r²SCAN predicts that BiGa2AlB4O12 [C2] has an energy offset between the first and second valence bands of 0.54 eV.

r²SCAN gives YAcAs2O8 [I-4] an energy offset between the first and second valence bands of 0.00 eV.

r²SCAN gives NbBi2AgO6 [P2_1/c] an energy offset between the first and second valence bands of 0.00 eV.

r2SCAN+rVV10 gives Bi3PbMg5Li3 [R3m] an energy offset between the first and second valence bands of 0.00 eV.

r2SCAN+rVV10 predicts that YKS2 [R-3m] has an energy offset between the first and second valence bands of 0.00 eV.

r²SCAN predicts that UNa4O5 [I4/m] has an energy offset between the first and second valence bands of 0.07 eV.

r²SCAN predicts that Nb2FePtSn2 [I-42d] has an energy offset between the first and second valence bands of 0.00 eV.

r²SCAN gives Cr2PbCaO8 [P-3m1] an energy offset between the first and second valence bands of 0.37 eV.

r²SCAN gives MgSc2S4 (magnesium scandium sulfide) [Pnma] an energy offset between the first and second valence bands of 0.03 eV.

r²SCAN predicts that KPH2S2 [C2/c] has an energy offset between the first and second valence bands of 0.10 eV.

r2SCAN+rVV10 predicts that GaKTe2 [C2/c] has an energy offset between the first and second valence bands of 0.00 eV.

r2SCAN+rVV10 predicts that C7H9BrClNO4 [P-1] has an energy offset between the first and second valence bands of 0.05 eV.

r2SCAN+rVV10 predicts that Ta2Cs3S11 [P2_1/c] has an energy offset between the first and second valence bands of 0.00 eV.

r2SCAN+rVV10 predicts that C8H13ClN2O4Pd [P2_1/m] has an energy offset between the first and second valence bands of 0.00 eV.

r²SCAN gives PaCd2BiO6 [R3] an energy offset between the first and second valence bands of 0.85 eV.

r²SCAN gives TiNa2O3 [C2/c] an energy offset between the first and second valence bands of 0.00 eV.

r²SCAN predicts that MgGa2O4 (magnesium gallium oxide) [Cm] has an energy offset between the first and second valence bands of 0.01 eV.

r2SCAN+rVV10 predicts that ScCs2Br5 [I4mm] has an energy offset between the first and second valence bands of 0.04 eV.

r2SCAN+rVV10 predicts that Rb6HCl5 [C2/m] has an energy offset between the first and second valence bands of 1.90 eV.

r2SCAN+rVV10 predicts that Cs2SnGeBr6 [Fm-3m] has an energy offset between the first and second valence bands of 2.65 eV.

r²SCAN predicts that Na3LiCe2S6 [C2/m] has an energy offset between the first and second valence bands of 0.00 eV.

r2SCAN+rVV10 predicts that SnNa2K3P3 [Cmce] has an energy offset between the first and second valence bands of 0.00 eV.

r²SCAN predicts that SrHgAs2O7 [P-1] has an energy offset between the first and second valence bands of 0.05 eV.

r²SCAN gives HfCu2Te2Se [C2/m] an energy offset between the first and second valence bands of 0.23 eV.

r²SCAN gives K2SO3 (dipotassium sulfite) [P-3m1] an energy offset between the first and second valence bands of 0.03 eV.

r2SCAN+rVV10 predicts that SnBr2 [Pnma] has an energy offset between the first and second valence bands of 0.00 eV.

r²SCAN predicts that TlBi2O4Br [P4/mmm] has an energy offset between the first and second valence bands of 0.62 eV.

r²SCAN predicts that In2LuLiF6 [Fm-3m] has an energy offset between the first and second valence bands of 0.05 eV.

r²SCAN predicts that ScAsO3 [C2/c] has an energy offset between the first and second valence bands of 0.00 eV.

r²SCAN predicts that ScBeRbO3 [P2_1/m] has an energy offset between the first and second valence bands of 0.02 eV.

r2SCAN+rVV10 gives Rb4Y3SbS8 [R-3m] an energy offset between the first and second valence bands of 0.92 eV.

r2SCAN+rVV10 predicts that In3FrCl8 [P-3m1] has an energy offset between the first and second valence bands of 1.14 eV.